First-principles data

Within PBE, K6TaNbO16 [C2] (-1% biaxial strain in the (001) plane) is found to have an a-axis lattice constant of 10.52 Å, a length of lattice vector b of 6.831 Å, a unit-cell edge length c of 10.72 Å, a theoretical density of 3.336 g/cm³, an average distance from each atom to its closest neighbor of 1.856 Å and a shortest Ta–X distance (X in the first shell) of 2.021 Å.

Within PBE, BaCeCl₃N [Ima2] is found to have an a-axis lattice constant of 6.222 Å, a length of lattice vector b of 6.837 Å, a unit-cell edge length c of 14.83 Å, a theoretical density of 4.188 g/cm³, an average distance from each atom to its closest neighbor of 2.677 Å and a shortest N–X distance (X in the first shell) of 2.119 Å.

GeS₂Se₂Sn [Pm] (ε_[001] = +0.8%, uniaxial) was studied in PBE+D3(BJ), where its a-axis lattice constant equals 5.852 Å, its length of lattice vector b equals 3.627 Å, its unit-cell edge length c equals 6.359 Å, its theoretical density equals 5.086 g/cm³, its average distance from each atom to its closest neighbor equals 2.534 Å and its shortest Se–X distance (X in the first shell) equals 2.564 Å.

Ge₃O₈Si [Immm] (ε_biax = -1% in the (001) plane) was studied in PBE, where its a-axis lattice constant equals 5.653 Å, its length of lattice vector b equals 6.182 Å, its unit-cell edge length c equals 6.285 Å, its theoretical density equals 5.655 g/cm³, its average distance from each atom to its closest neighbor equals 1.833 Å and its shortest O–X distance (X in the first shell) equals 1.791 Å.